{"formula": "PbSb2O6-type SrSb2O6", "case": "121Sb Mössbauer spectrum", "xc": "DFT (r2SCAN)", "Sb Mössbauer shift δ (w.r.t. InSb) [mm/s]": 7.99, "quadrupolar coupling constant at the Sb nucleus [mm/s]": -1.75, "main component Vzz of the EFG tensor at Sb [×10²¹ V/m²]": 4.00, "Sb quadrupolar asymmetry parameter ηQ": 0.00}
{"formula": "YbRa2SbO6", "sg": "Fm-3m", "case": "121Sb Mössbauer spectrum", "xc": "DFT (r2SCAN)", "Sb Mössbauer shift δ (w.r.t. InSb) [mm/s]": 8.10, "quadrupolar coupling constant at the Sb nucleus [mm/s]": 0.04, "main component Vzz of the EFG tensor at Sb [×10²¹ V/m²]": -0.084, "Sb quadrupolar asymmetry parameter ηQ": 0.10}
{"formula": "Fe4NaSb12 skutterudite", "case": "121Sb Mössbauer spectrum", "xc": "DFT (r2SCAN)", "Sb Mössbauer shift δ (w.r.t. InSb) [mm/s]": -0.74, "quadrupolar coupling constant at the Sb nucleus [mm/s]": 8.03, "main component Vzz of the EFG tensor at Sb [×10²¹ V/m²]": -18.3, "Sb quadrupolar asymmetry parameter ηQ": 0.52}
{"formula": "Mg6Sb2PN", "sg": "Fm-3m", "case": "121Sb Mössbauer spectrum", "xc": "DFT (r2SCAN)", "Sb Mössbauer shift δ (w.r.t. InSb) [mm/s]": 0.99, "quadrupolar coupling constant at the Sb nucleus [mm/s]": 0.00}
{"formula": "Ca3NaSb2H", "sg": "Immm", "case": "121Sb Mössbauer spectrum", "xc": "r²SCAN+rVV10", "Sb Mössbauer shift δ (w.r.t. InSb) [mm/s]": 1.71, "quadrupolar coupling constant at the Sb nucleus [mm/s]": -1.21, "main component Vzz of the EFG tensor at Sb [×10²¹ V/m²]": 2.76, "Sb quadrupolar asymmetry parameter ηQ": 0.16}
{"formula": "RhLa3Sb", "sg": "Pnma", "case": "121Sb Mössbauer spectrum", "xc": "r²SCAN+rVV10", "Sb Mössbauer shift δ (w.r.t. InSb) [mm/s]": 1.36, "quadrupolar coupling constant at the Sb nucleus [mm/s]": 1.09, "main component Vzz of the EFG tensor at Sb [×10²¹ V/m²]": -2.49, "Sb quadrupolar asymmetry parameter ηQ": 0.43}
{"formula": "hexagonal K3Sb", "case": "121Sb Mössbauer spectrum", "xc": "r²SCAN+rVV10", "Sb Mössbauer shift δ (w.r.t. InSb) [mm/s]": 0.94, "quadrupolar coupling constant at the Sb nucleus [mm/s]": -1.30, "main component Vzz of the EFG tensor at Sb [×10²¹ V/m²]": 2.96, "Sb quadrupolar asymmetry parameter ηQ": 0.00}
{"formula": "KSbOSe", "sg": "Cc", "case": "121Sb Mössbauer spectrum", "xc": "r²SCAN+rVV10", "Sb Mössbauer shift δ (w.r.t. InSb) [mm/s]": -3.12, "quadrupolar coupling constant at the Sb nucleus [mm/s]": 13.83, "main component Vzz of the EFG tensor at Sb [×10²¹ V/m²]": -31.5, "Sb quadrupolar asymmetry parameter ηQ": 0.34}
{"formula": "Hg3BaSb", "sg": "I4mm", "case": "121Sb Mössbauer spectrum", "xc": "r²SCAN+rVV10", "Sb Mössbauer shift δ (w.r.t. InSb) [mm/s]": -0.68, "quadrupolar coupling constant at the Sb nucleus [mm/s]": -7.28, "main component Vzz of the EFG tensor at Sb [×10²¹ V/m²]": 16.6, "Sb quadrupolar asymmetry parameter ηQ": 0.00}
{"formula": "AgSb", "sg": "P-1", "case": "121Sb Mössbauer spectrum", "xc": "DFT (r2SCAN)", "Sb Mössbauer shift δ (w.r.t. InSb) [mm/s]": -1.99, "quadrupolar coupling constant at the Sb nucleus [mm/s]": 4.81, "main component Vzz of the EFG tensor at Sb [×10²¹ V/m²]": -11.0, "Sb quadrupolar asymmetry parameter ηQ": 0.19}
{"formula": "BiRh2Sb", "sg": "P-6m2", "case": "121Sb Mössbauer spectrum", "xc": "DFT (r2SCAN)", "Sb Mössbauer shift δ (w.r.t. InSb) [mm/s]": 1.01, "quadrupolar coupling constant at the Sb nucleus [mm/s]": -3.34, "main component Vzz of the EFG tensor at Sb [×10²¹ V/m²]": 7.63, "Sb quadrupolar asymmetry parameter ηQ": 0.00}
{"formula": "Pd2Sr2Sb", "sg": "C2/c", "case": "121Sb Mössbauer spectrum", "xc": "r²SCAN+rVV10", "Sb Mössbauer shift δ (w.r.t. InSb) [mm/s]": 1.56, "quadrupolar coupling constant at the Sb nucleus [mm/s]": -5.19, "main component Vzz of the EFG tensor at Sb [×10²¹ V/m²]": 11.8, "Sb quadrupolar asymmetry parameter ηQ": 0.35}
{"formula": "Al4Au3Sr2Sb", "sg": "P-4m2", "case": "121Sb Mössbauer spectrum", "xc": "DFT (r2SCAN)", "Sb Mössbauer shift δ (w.r.t. InSb) [mm/s]": -0.83, "quadrupolar coupling constant at the Sb nucleus [mm/s]": 8.94, "main component Vzz of the EFG tensor at Sb [×10²¹ V/m²]": -20.4, "Sb quadrupolar asymmetry parameter ηQ": 0.00}
{"formula": "CrTl3Sb2Se6", "sg": "C2/m", "case": "121Sb Mössbauer spectrum", "xc": "r²SCAN+rVV10", "Sb Mössbauer shift δ (w.r.t. InSb) [mm/s]": -7.72, "quadrupolar coupling constant at the Sb nucleus [mm/s]": -0.58, "main component Vzz of the EFG tensor at Sb [×10²¹ V/m²]": 1.33, "Sb quadrupolar asymmetry parameter ηQ": 0.23}
{"formula": "BaCrSbO6", "sg": "P312", "case": "121Sb Mössbauer spectrum", "xc": "DFT (r2SCAN)", "Sb Mössbauer shift δ (w.r.t. InSb) [mm/s]": 7.42, "quadrupolar coupling constant at the Sb nucleus [mm/s]": -0.74, "main component Vzz of the EFG tensor at Sb [×10²¹ V/m²]": 1.69, "Sb quadrupolar asymmetry parameter ηQ": 0.06}
{"formula": "CoBiSbO6", "sg": "P42nm", "case": "121Sb Mössbauer spectrum", "xc": "DFT (r2SCAN)", "Sb Mössbauer shift δ (w.r.t. InSb) [mm/s]": 7.63, "quadrupolar coupling constant at the Sb nucleus [mm/s]": 2.18, "main component Vzz of the EFG tensor at Sb [×10²¹ V/m²]": -4.96, "Sb quadrupolar asymmetry parameter ηQ": 0.53}
{"formula": "Na5CsSb2", "sg": "Immm", "case": "121Sb Mössbauer spectrum", "xc": "r²SCAN+rVV10", "Sb Mössbauer shift δ (w.r.t. InSb) [mm/s]": 0.95, "quadrupolar coupling constant at the Sb nucleus [mm/s]": -2.75, "main component Vzz of the EFG tensor at Sb [×10²¹ V/m²]": 6.26, "Sb quadrupolar asymmetry parameter ηQ": 0.68}
{"formula": "CuSbBO5", "sg": "C2/c", "case": "121Sb Mössbauer spectrum", "xc": "DFT (r2SCAN)", "Sb Mössbauer shift δ (w.r.t. InSb) [mm/s]": 8.65, "quadrupolar coupling constant at the Sb nucleus [mm/s]": 3.62, "main component Vzz of the EFG tensor at Sb [×10²¹ V/m²]": -8.25, "Sb quadrupolar asymmetry parameter ηQ": 0.77}
{"formula": "LiCeSbO", "sg": "P4/nmm", "case": "121Sb Mössbauer spectrum", "xc": "DFT (r2SCAN)", "Sb Mössbauer shift δ (w.r.t. InSb) [mm/s]": 0.48, "quadrupolar coupling constant at the Sb nucleus [mm/s]": 8.29, "main component Vzz of the EFG tensor at Sb [×10²¹ V/m²]": -18.9, "Sb quadrupolar asymmetry parameter ηQ": 0.95}
{"formula": "Pb2YSbO6", "sg": "Fm-3m", "case": "121Sb Mössbauer spectrum", "xc": "DFT (r2SCAN)", "Sb Mössbauer shift δ (w.r.t. InSb) [mm/s]": 8.75, "quadrupolar coupling constant at the Sb nucleus [mm/s]": 0.00}
{"formula": "CuCaSb", "sg": "P63/mmc", "case": "121Sb Mössbauer spectrum", "xc": "DFT (r2SCAN)", "Sb Mössbauer shift δ (w.r.t. InSb) [mm/s]": 2.14, "quadrupolar coupling constant at the Sb nucleus [mm/s]": 2.18, "main component Vzz of the EFG tensor at Sb [×10²¹ V/m²]": -4.97, "Sb quadrupolar asymmetry parameter ηQ": 0.00}
{"formula": "GaNi6Sb", "sg": "P4/mmm", "case": "121Sb Mössbauer spectrum", "xc": "DFT (r2SCAN)", "Sb Mössbauer shift δ (w.r.t. InSb) [mm/s]": 2.74, "quadrupolar coupling constant at the Sb nucleus [mm/s]": -1.43, "main component Vzz of the EFG tensor at Sb [×10²¹ V/m²]": 3.26, "Sb quadrupolar asymmetry parameter ηQ": 0.00}
{"formula": "InMgCs2Sb2", "sg": "Ibam", "case": "121Sb Mössbauer spectrum", "xc": "r²SCAN+rVV10", "Sb Mössbauer shift δ (w.r.t. InSb) [mm/s]": 0.41, "quadrupolar coupling constant at the Sb nucleus [mm/s]": -7.04, "main component Vzz of the EFG tensor at Sb [×10²¹ V/m²]": 16.0, "Sb quadrupolar asymmetry parameter ηQ": 0.88}
{"formula": "MoNaSbO5", "sg": "P21/c", "case": "121Sb Mössbauer spectrum", "xc": "DFT (r2SCAN)", "Sb Mössbauer shift δ (w.r.t. InSb) [mm/s]": -3.80, "quadrupolar coupling constant at the Sb nucleus [mm/s]": 17.45, "main component Vzz of the EFG tensor at Sb [×10²¹ V/m²]": -39.8, "Sb quadrupolar asymmetry parameter ηQ": 0.58}
{"formula": "TlSbC2O6", "sg": "C2/c", "case": "121Sb Mössbauer spectrum", "xc": "r²SCAN+rVV10", "Sb Mössbauer shift δ (w.r.t. InSb) [mm/s]": -7.03, "quadrupolar coupling constant at the Sb nucleus [mm/s]": 13.24, "main component Vzz of the EFG tensor at Sb [×10²¹ V/m²]": -30.2, "Sb quadrupolar asymmetry parameter ηQ": 0.48}
{"formula": "GdGeSbO6", "sg": "P312", "case": "121Sb Mössbauer spectrum", "xc": "DFT (r2SCAN)", "Sb Mössbauer shift δ (w.r.t. InSb) [mm/s]": 8.13, "quadrupolar coupling constant at the Sb nucleus [mm/s]": -1.91, "main component Vzz of the EFG tensor at Sb [×10²¹ V/m²]": 4.36, "Sb quadrupolar asymmetry parameter ηQ": 0.00}
{"formula": "BaSbF", "sg": "P21/m", "case": "121Sb Mössbauer spectrum", "xc": "r²SCAN+rVV10", "Sb Mössbauer shift δ (w.r.t. InSb) [mm/s]": -1.11, "quadrupolar coupling constant at the Sb nucleus [mm/s]": 22.29, "main component Vzz of the EFG tensor at Sb [×10²¹ V/m²]": -50.8, "Sb quadrupolar asymmetry parameter ηQ": 0.18}
{"formula": "FeLu6Sb2", "sg": "P-62m", "case": "121Sb Mössbauer spectrum", "xc": "DFT (r2SCAN)", "Sb Mössbauer shift δ (w.r.t. InSb) [mm/s]": 1.85, "quadrupolar coupling constant at the Sb nucleus [mm/s]": 0.90, "main component Vzz of the EFG tensor at Sb [×10²¹ V/m²]": -2.05, "Sb quadrupolar asymmetry parameter ηQ": 0.00}
{"formula": "Sr3Fe3SbSi2O14", "sg": "P321", "case": "121Sb Mössbauer spectrum", "xc": "DFT (r2SCAN)", "Sb Mössbauer shift δ (w.r.t. InSb) [mm/s]": 8.10, "quadrupolar coupling constant at the Sb nucleus [mm/s]": 1.26, "main component Vzz of the EFG tensor at Sb [×10²¹ V/m²]": -2.88, "Sb quadrupolar asymmetry parameter ηQ": 0.07}
{"formula": "ScSbTe", "sg": "I4/mmm", "case": "121Sb Mössbauer spectrum", "xc": "r²SCAN+rVV10", "Sb Mössbauer shift δ (w.r.t. InSb) [mm/s]": -1.29, "quadrupolar coupling constant at the Sb nucleus [mm/s]": 14.37, "main component Vzz of the EFG tensor at Sb [×10²¹ V/m²]": -32.8, "Sb quadrupolar asymmetry parameter ηQ": 0.08}
{"formula": "Bi7Sb", "sg": "Cm", "case": "121Sb Mössbauer spectrum", "xc": "r²SCAN+rVV10", "Sb Mössbauer shift δ (w.r.t. InSb) [mm/s]": -2.24, "quadrupolar coupling constant at the Sb nucleus [mm/s]": 2.88, "main component Vzz of the EFG tensor at Sb [×10²¹ V/m²]": -6.57, "Sb quadrupolar asymmetry parameter ηQ": 0.26}
{"formula": "TlSbS2O8", "sg": "P-3", "case": "121Sb Mössbauer spectrum", "xc": "DFT (r2SCAN)", "Sb Mössbauer shift δ (w.r.t. InSb) [mm/s]": -13.07, "quadrupolar coupling constant at the Sb nucleus [mm/s]": 0.60, "main component Vzz of the EFG tensor at Sb [×10²¹ V/m²]": -1.36, "Sb quadrupolar asymmetry parameter ηQ": 0.00}